Calculated properties

compound & symmetry & system & expt. & theory & result \\
\hline
Mn₇Ag₈PoF₄₈ & P1, no. 1 & - & - & r2SCAN & energy above competing phases 12 meV/atom \\
ZnMgSiO₄ & Pnma, no. 62 & ion: Mn2+, site: Zn & - & r2SCAN+U, scaled to measurement & energy of Mn²⁺'s emission from r2SCAN+U 1.73 eV \\
SrTa₂O₆ (strontium metatantalate) & P3̄1m, no. 162 & - & SrTa2O6 (orthorhombic, Pnma): band gap 4.4 eV & r2SCANh & calculated least direct gap 5.85 eV; density 7.01 g/cm³; energy above competing phases 35 meV/atom \\
PtNiW & Ama2, no. 40 & - & - & r2SCAN & density 17.63 g/cm³; energy above competing phases 15 meV/atom; cohesive energy 6.30 eV/atom; states at Fermi level 0.51 per eV per atom \\
RbLa4InSb2Te2 & R-3m & - & - & r2SCAN+rVV10 & density 5.61 g/cm³; energy above competing phases 126 meV/atom; cohesive energy 4.45 eV/atom; states at Fermi level 0.40 per eV per atom \\
Cu₅Na & P6/mmm, no. 191 & - & - & r2SCAN & volume 14.2 Å³ per atom \\
Ac & Fm-3m & no spin & - & r2SCAN & energy of formation 0.00 eV per atom \\
Cu₂Y₄Te₃ & P3̄m1, no. 164 & (011̄1)-oriented surface & - & r2SCAN & work function 2.96 eV \\